Calculated properties

Compound & Case & Method & Remark & log_10 k(100 °C) for barrier crossing by the adsorbed reactant (k in s⁻¹) & log_10 k(200 °C) for barrier crossing by the adsorbed reactant (k in s⁻¹) & log_10 k(300 °C) for barrier crossing by the adsorbed reactant (k in s⁻¹) & log_10 k(400 °C) for barrier crossing by the adsorbed reactant (k in s⁻¹) \\
\hline
α-cristobalite SiO2(101) with 4.9 single silanols per nm² & reaction In-O-H* + Ti(OMe)4 → In-O-Ti(OMe)3* + MeOH (next cycle's ligand exchange; following O-H* + InMe3 → O-InMe2* + CH4 and then O-InMe2* + H2O → O-InMe(OH)* + CH4 and then O-InMe(OH)* + H2O → O-In(OH)2* + CH4; the grafted In is bonded to one O and one OH of the surface), 1.63 nm² cell & transition-state theory on HSE06-D3(BJ)//r2SCAN+rVV10 & r2SCAN+rVV10 missed its lab check on barriers; the products lie above the transition state; the starting surface has a lower form & 1.1 & 3.7 & 5.3 & 6.5 \\